DFT results

[DFT (LDA)] ordered Hf₀.₅Ti₀.₅Te₂ (P3̄m1, trigonal), -1.5% axial strain along [112̄0] at fixed cross-section: calculated band gap = 0.00 eV
[DFT-PBEsol] In2RuFeO6 (R3), on the lattice of Bi2RuFeO6 (remark: doubtful): calculated band gap = 0.00 eV
[optB88-vdW] Cd₃BeS₃Se (R3m, rhombohedral), applied [11̄00]–[112̄0] shear of +1.5%: calculated band gap = 1.40 eV
[SCAN] H3AlO3 (P212121), +2% biaxial strain in the (001) plane, other dimensions held: calculated band gap = 6.05 eV